Crystal, Symmetry, Functional, L* (CIELAB colour), "CIELAB a* (+ red, − green)", b* coordinate in CIELAB colour space, C* (CIELAB color)
ZrTaC, #59, r2SCAN, 77, 1, 6, 6
Hf4ON, I41md, r2SCAN, 70, 2, -2, 3
V6GaAl, Pm-3, r2SCAN, 81, -2, 1, 2
Zn7Ga2, #162, r2SCAN, 93, 5, 2, 5
L12 Cu3Ag, Pm-3m, r2SCAN, 85, 2, 9, 10
RhTi2Se6, #12, r2SCAN+rVV10, 70, -2, 2, 3
CaZrIr4, #216, r2SCAN, 87, 0.00, -2, 2
CaY2, #164, r2SCAN, 79, -2, 5, 5
Y8BTe4S3, R-3m, r2SCAN+rVV10, 61, 9, 5, 10
La5Al2Ge2, Cmce, r2SCAN, 76, -1, 1, 2
YAg3Zn8, #156, r2SCAN, 85, 3, 3, 4
TaRh6Be5, #71, r2SCAN, 76, 1, 2, 3
ScNbCoRu, #216, r2SCAN, 79, -2, -2, 3
TiNbMn2, #123, r2SCAN, 80, -2, -1, 2
Ir4CuB3, #47, r2SCAN, 73, 2, -1, 3
Ca2La3, #166, r2SCAN, 85, 1, 1, 1
Zr3Pd4Ge2Si2, #71, r2SCAN, 75, 0.00, -2, 2
Pd3Cu2B, Cmmm, r2SCAN, 82, 0.00, 7, 7
CuInSeS, #160, r2SCAN, 56, 1, -3, 3
Mg4Pd2CuAu, #166, r2SCAN, 85, 5, -1, 5
Ca2Mg2Zn15, #166, r2SCAN, 88, -1, 0.00, 2
Y5Cu4Au, P4/mmm, r2SCAN, 68, 6, 8, 10
NbCoB3, Cmcm, r2SCAN, 79, 1, 4, 4
U2PH2S, P-3m1, r2SCAN, 62, -4, -8, 9
Nb3VB7, Cmcm, r2SCAN, 81, -1, 5, 5
Hf3In, #221, r2SCAN, 81, 4, 5, 6
La6MgZn5, Immm, r2SCAN, 83, -4, 0.00, 4
Ta3Nb3Ir2, #155, r2SCAN, 84, 1, -1, 1
Hf2RhCu3, #99, r2SCAN, 73, 3, -4, 6
NaCl-type NdP, -, r2SCAN, 64, 2, -1, 2
NbFe4Ir, #216, r2SCAN, 82, -2, 3, 3
ScZrNiZn, #216, r2SCAN, 71, -4, -4, 6